Simulation summary

Compound	System	Theory	Remark	Result
amorphous In-Ga-Zn oxide (In:Ga:Zn = 4:1:1)	O atom (bonded to 3 In and 1 Zn; 2.62 Å from the defect) at an O vacancy holding one H (charge +1; as H on metal; the missing O was bonded to 3 In and 1 Ga; nearest metals In at 2.1 Å, Ga at 2.2 Å, In at 2.3 Å, In at 2.7 Å and Zn at 3.0 Å)	r²SCAN	such values missed their lab check; a learned potential made the glass	¹⁷O quadrupolar coupling constant C_Q 3.11 MHz; η (EFG) 0.33
fcc Rh symmetric tilt Σ5 (210)/[001] GB with Ta solute	solute on the Rh site 2.8 Å away from the interface plane, boundary area of 0.81 nm² per solute atom	r²SCAN	this method missed its lab check	impurity segregation energy with respect to the substitutional position in bulk Rh (negative = attractive) -0.10 eV